We ran r2SCAN+rVV10 on LaAuBi2 in P4/nmm and found that its hyperbolic bandwidth is 0.00 eV and its interband ε2 averaged over 800–2500 nm is 28.
We ran r2SCAN on Ca2Pt3As in R-3m and found that its hyperbolic bandwidth is 0.00 eV and its interband ε2 averaged over 800–2500 nm is 47.
We ran r2SCAN on Nb2NiRh2 in C2/m and found that its hyperbolic bandwidth is 0.00 eV and its interband ε2 averaged over 800–2500 nm is 59.
We ran r2SCAN on Y3RhSn3Ge2 in P-62m and found that its hyperbolic bandwidth is 0.00 eV and its interband ε2 averaged over 800–2500 nm is 34.
We ran r2SCAN on Zr5Al4 in P63/mcm and found that its hyperbolic bandwidth is 0.00 eV and its interband ε2 averaged over 800–2500 nm is 35.
When Sr2Ir3AuSb4 in P-4m2 is calculated with r2SCAN, the hyperbolic bandwidth is 0.00 eV and the interband ε2 averaged over 800–2500 nm is 30.
We ran r2SCAN on Sr3Ni2Zn4 in C2/m and found that its hyperbolic bandwidth is 0.00 eV and its interband ε2 averaged over 800–2500 nm is 35.
We ran r2SCAN on La6MgAg5 in Immm and found that its hyperbolic bandwidth is 0.00 eV and its interband ε2 averaged over 800–2500 nm is 29.
When ZrI3 in P63/mcm is calculated with r2SCAN+rVV10, the hyperbolic bandwidth is 1.13 eV and the interband ε2 averaged over 800–2500 nm is 0.55.
When SrAu2ZnSi in I-4m2 is calculated with r2SCAN, the hyperbolic bandwidth is 0.00 eV and the interband ε2 averaged over 800–2500 nm is 27.
When Nb4AuInC2 in P-6m2 is calculated with r2SCAN, the hyperbolic bandwidth is 0.00 eV and the interband ε2 averaged over 800–2500 nm is 38.
When Ca2Mg3Pt2In in Cm is calculated with r2SCAN, the hyperbolic bandwidth is 0.00 eV and the interband ε2 averaged over 800–2500 nm is 36.
We ran r2SCAN on Li2Mg2NiPtIn2 in P-4m2 and found that its hyperbolic bandwidth is 0.00 eV and its interband ε2 averaged over 800–2500 nm is 16.
When LaPd2Zn4 in P42/mnm is calculated with r2SCAN, the hyperbolic bandwidth is 0.00 eV and the interband ε2 averaged over 800–2500 nm is 35.
When La5Al in Cmmm is calculated with r2SCAN, the hyperbolic bandwidth is 0.00 eV and the interband ε2 averaged over 800–2500 nm is 62.
We ran r2SCAN on Ba2SrIn3 in Cmmm and found that its hyperbolic bandwidth is 0.00 eV and its interband ε2 averaged over 800–2500 nm is 25.
When YCu4Al in Cmmm is calculated with r2SCAN, the hyperbolic bandwidth is 0.00 eV and the interband ε2 averaged over 800–2500 nm is 35.
When Mg2Hf2Ir3 in R-3m is calculated with r2SCAN, the hyperbolic bandwidth is 0.00 eV and the interband ε2 averaged over 800–2500 nm is 36.
We ran r2SCAN on La2PdZn in P21/m and found that its hyperbolic bandwidth is 0.00 eV and its interband ε2 averaged over 800–2500 nm is 44.
When Sr2Ir2Zn3 in C2/m is calculated with r2SCAN, the hyperbolic bandwidth is 0.00 eV and the interband ε2 averaged over 800–2500 nm is 38.
When BaPd2Al in R-3m is calculated with r2SCAN, the hyperbolic bandwidth is 0.00 eV and the interband ε2 averaged over 800–2500 nm is 28.
We ran r2SCAN on La3Mg2Ag4 in C2/m and found that its hyperbolic bandwidth is 0.00 eV and its interband ε2 averaged over 800–2500 nm is 49.
When Y3Ni2Ir7 in R-3m is calculated with r2SCAN, the hyperbolic bandwidth is 0.00 eV and the interband ε2 averaged over 800–2500 nm is 61.
We ran r2SCAN on MgHf2C in R-3m and found that its hyperbolic bandwidth is 0.00 eV and its interband ε2 averaged over 800–2500 nm is 28.